First-principles data

## H-passivated Si(111) with a single H on every outermost Si atom, reaction Si-H* + SiH(NMe2)3 → Si-SiH(NMe2)2* + HNMe2 (ligand exchange on a hydrogen-ended surface), 1.15 nm² cell
HSE06-D3(BJ)//r²SCAN+rVV10 with a ωB97M-V cluster correction results
remark: not checked against measurements; a higher saddle may lie on the way; the saddle covers only part of the step
energy barrier relative to the adsorbed reactants: 1.46 eV
E_TS relative to the separated reactants: 0.83 eV
E(TS) − E(adsorbed products): 0.99 eV
overall energy barrier including desorption (largest rise from any state to a subsequent one): 1.46 eV

## bare Cu(111), Ni atom (in C3NiO3; bonded to 3 C, and to 3 Cu of the surface) of the adsorbed product of the step Ni(CO)4 → Ni(CO)3* + CO*, coverage 1.14 per nm²
PBEsol ΔSCF on r²SCAN+rVV10 geometries results
remark: its lab check passed, but had no case like this; its calibration, in a metal, may not carry over; the product may have lower forms; less sure for a transition metal in a compound
E_B(Ni 2p3/2) (E_F = 0, calibrated to one experimental line): 854.11 eV

## loss of one F atom from adsorbed CFO to the Ir(100) surface, leaving CO* and F*
rev-vdW-DF2 results
remark: this method missed its lab check
E_a from the adsorbed reactant: 0.42 eV

## the aqueous cleavage of the Sn-O bond of Sn(CH3)(OH)2-OSn(OH)2CH3 (a cluster model of a tin-oxo resist) by two HF, 3 further explicit waters, etchant at 1 mol/L, its parts already together, a path on which the metal first binds the new group
ωB97M-V/SMD//B3LYP-D4 results
remark: this method missed its lab check; includes the metal's uptake of water; the metal may hold too few waters; forms with a further bridge, which can be much lower, were left out
relative Gibbs energy of TS1 (Sn-F bond forming and H transfer, 25 °C, separated reactants taken as zero): -23.5 kJ/mol
ΔG(INT1) at 25 °C relative to separated reactants (scissile bond intact, incoming non-water ligand coordinated to the metal): -62.6 kJ/mol
Gibbs energy change from the separated reactants to transition state 2 (formation of the Sn–F bond accompanied by hydrogen transfer) at 25 °C: -49.2 kJ/mol
relative free energy of the bond-intact second intermediate bearing a new non-aqua ligand on the metal (25 °C, sum of isolated reactants set to zero): -88.8 kJ/mol
G(TS3, Sn-O breaking) − ΣG(isolated reactants) at 25 °C: -52.8 kJ/mol